With rev-vdW-DF2, we obtain for the ZrSSe-on-SnS₂ bilayer, with the ZrSSe layer ordered S-Zr-Se upward, going from AbC AbC to AbC BcA stacking by sliding (stacking order: bottom → top, anions: uppercase, in-plane lattices: strained to match) (remark: not checked against measurements; sensitive to the choice of valence shells) a layer–layer binding energy Eb in the AbC AbC stacking of 18.30 meV/Å^2, a sliding energy barrier from AbC AbC stacking of 26.67 meV per unit cell, an energy barrier per unit area for interlayer sliding away from AbC AbC stacking of 2.256 meV/Å^2, a sliding barrier starting from the AbC BcA stacking configuration of 5.97 meV per unit cell and a peak sliding shear stress from the AbC AbC stacking configuration of 440 MPa.
With optB86b-vdW, we obtain for the PtSSe-on-PtSe₂ bilayer, with the PtSSe layer ordered S-Pt-Se upward, going from AbC AbC to AbC BcA stacking by sliding (stacking order: bottom → top, anions: uppercase, in-plane lattices: strained to match) (remark: not checked against measurements; sensitive to the choice of valence shells) a layer–layer binding energy Eb in the AbC AbC stacking of 27.69 meV/Å^2, a sliding energy barrier from AbC AbC stacking of 74.15 meV per unit cell, an energy barrier per unit area for interlayer sliding away from AbC AbC stacking of 6.371 meV/Å^2, a sliding barrier starting from the AbC BcA stacking configuration of 6.20 meV per unit cell and a peak sliding shear stress from the AbC AbC stacking configuration of 1413 MPa.
Calculations on bilayer BN (0° twist, sliding from Ab Bc to Ab Ca) (under +2% biaxial strain, stacking listed bottom to top, anions in uppercase) with rev-vdW-DF2 (remark: not checked against measurements; this method probably binds layers somewhat too strongly) yield an interlayer adhesion energy of 19.64 meV/Å^2, an E_barrier for interlayer sliding of 4.56 meV per unit cell and an area-normalised energy barrier to interlayer sliding of 0.804 meV/Å^2.
Calculations on a 4-layer stack of MoSi2N4 in AbBcBbA BcCaCcB CaAbAaC AbBcBbA stacking (sites lettered from the bottom, anions in capitals) with rev-vdW-DF2 (remark: not checked against measurements; this method probably binds layers somewhat too strongly) yield an interlayer binding energy per interface of 22.92 meV/Å^2.
With optB86b-vdW, we obtain for AbA BcB CaC AbA BcB CaC AbA BcB-stacked 8-layer MoS₂ (stacking order: bottom → top, anions: uppercase) (remark: not checked against measurements; this method probably binds layers somewhat too strongly) an interlayer binding energy per interface of 25.25 meV/Å^2.
Calculations on a bilayer of GaSe-type GaInS2 (S-Ga-In-S from the bottom) on ZrS2 sliding from AbC AccA to AbC BaaB stacking (stacking order: bottom → top, anions: uppercase, in-plane lattices: strained to match) with r2SCAN+rVV10 (remark: not checked against measurements) yield an interlayer binding energy (in AbC AccA stacking) of 15.92 meV/Å², an interlayer sliding barrier for sliding away from AbC AccA stacking of 19.33 meV per unit cell, an activation energy for interlayer sliding per unit area from AbC AccA stacking of 1.636 meV/Å^2 and a sliding barrier per unit cell out of AbC BaaB stacking of 8.73 meV per unit cell.
With rev-vdW-DF2, we obtain for a stack of 6 WS₂ monolayers in AbA/BcB/AbA/BcB/CaC/BcB order from the bottom (stacking order: bottom → top, anions: uppercase) (remark: not checked against measurements; this method probably binds layers somewhat too strongly) an interlayer binding energy per interface of 22.58 meV/Å^2.
Calculations on a parallel GaSe homobilayer undergoing a sliding-induced stacking transition from AbbA BccB to AbbA CaaC (under -2% biaxial strain, stacking listed bottom to top, anions in uppercase) with optB86b-vdW (remark: not checked against measurements; sensitive to the choice of valence shells) yield an interlayer adhesion energy of 18.84 meV/Å^2, an E_barrier for interlayer sliding of 13.05 meV per unit cell, an area-normalised energy barrier to interlayer sliding of 1.102 meV/Å^2 and a maximum shear stress along the interlayer sliding path of 259 MPa.